Computed values

Task: estimate the r2SCAN result for Ba5SrO6 (space group C2/m).
Answer: highest phonon frequency 418 cm-1, highest longitudinal phonon frequency at gamma 418 cm-1, mean phonon frequency 168 cm-1, Debye temperature of the mean phonon frequency 323 K, widest phonon gap 0 cm-1 and zero point energy 31.3 meV/atom